Calculated properties

When thermal Rh ALD on a Rh(100) surface with MeCpRh(CHD) as precursor and CH3OH as co-reactant (doses: 10 Pa for 2 s then 100 Pa for 10 s, with 5 s purges, chd: 1,3-cyclohexadiene) is calculated with a mean-field microkinetic model on r2SCAN+rVV10//rev-vdW-DF2 (worse than guessing on published processes) (remark: this model missed its lab check; the model has no sink for the precursor's carbon, so any that stays limits growth; no growth of Rh, with solid C favoured; that may be false, as this functional puts deposition too far uphill), the net Rh growth per cycle (100 °C) is 0.00 atoms/nm², the net Rh growth per cycle (200 °C) is 0.00 atoms/nm², the net Rh growth per cycle (300 °C) is 0.00 atoms/nm² and the net Rh growth per cycle (400 °C) is 0.00 atoms/nm².